Calculated properties

According to r²SCAN, an O atom (neighbours Ga at 1.83 Å (which has 4 O), Zn at 1.90 Å (3 O), In at 2.08 Å (6 O); 2.93 Å from the defect) at an O vacancy (charge 0; the missing O was bonded to 2 Ga and 2 Zn; nearest metals Ga at 1.5 Å, Ga at 1.6 Å, Zn at 2.5 Å, Zn at 3.3 Å and Zn at 3.6 Å) in low-density amorphous structure of InGaZnO₄ at 5.24 grams per cubic centimetre (remark: not checked against measurements; a learned potential made the glass; with the core hole its sign may differ) has an initial-state chemical shift of the O 1s binding energy from its mean in the defect-free film of -0.50 eV and an initial-state chemical shift of the O 1s XPS binding energy from the same atom's defect-free value of -0.40 eV.